Computed values

Within r2SCAN, NaCO2Cl (C2/m, #12) is found to have a field gradient Vzz (O) of 7.57 ×10²¹ V/m², a field gradient's asymmetry (O) of 0.03, a quadrupole coupling size (O) of 4.68 MHz, a highest NQR line (O) of 1.40 MHz, a field gradient Vzz (Cl) of -1.27 ×10²¹ V/m² and a field gradient's asymmetry (Cl) of 0.21.

Within r2SCAN, AuRh3Sc4 (P4/mmm, #123) is found to have a states at the Fermi level of 0.38 per eV per atom.

La2Pd6Al (P-3m1) was studied in r2SCAN, where its volume equals 19.0 Å³ per atom.

Within r2SCAN, UY4P5 (Immm, #71) is found to have a resistivity times mean free path along worst axis of 87.5 ×10⁻¹⁶ Ω m².